Computed values

* B2 TlCl (110)/tetragonal HgCdTe$_2$ (100) [zincblende (110)] junction: r2SCAN+rVV10 work of separation 0.302 J/m^2, minimum interfacial distance 2.61 Å, potential step due to the interface dipole -0.415 eV
* Cu (001)/Al-ended V$_2$AlC (0001): r2SCAN+rVV10 work of separation 3.70 J/m^2, effective work of adhesion min(W$_{sep}$, 2γ_metal) 3.70 J/m^2, contact angle 33.7 deg, interfacial separation 1.98 Å
* Pbam Pb3O4(100) on Fd-3m Si(110), fit 3: r2SCAN+rVV10 work of separation 2.94 J/m^2, minimum interfacial distance 1.63 Å, potential step due to the interface dipole 0.474 eV
* hexagonal MgB$_2$ (0001)/polar orthorhombic ZrO$_2$ (100) junction: r2SCAN+rVV10 (remark: this method failed a lab check: work of separation) work of separation 1.63 J/m^2
* bct In (101)/orthorhombic YGe$_3$ (010) junction: r2SCAN+rVV10 work of separation 1.72 J/m^2, minimum interfacial distance 3.13 Å, CPD 1.22 eV
* F-43m BN(110) on Pm-3m LaAlO3(110), fit 3: r2SCAN+rVV10 work of separation 1.67 J/m^2, minimum interfacial distance 1.41 Å, potential step due to the interface dipole 2.10 eV
* orthorhombic PtF$_4$ (100)/cubic Si (110) junction, fit 3: r2SCAN+rVV10 work of separation 4.59 J/m^2, minimum interfacial distance 1.58 Å, potential step due to the interface dipole 5.79 eV
* tetragonal HgCdTe$_2$ (100) [zincblende (110)]/tetragonal InGaP$_2$ (100) [zincblende (110)] junction, fit 2: r2SCAN+rVV10 work of separation 0.595 J/m^2, minimum interfacial distance 2.40 Å, potential step due to the interface dipole 0.220 eV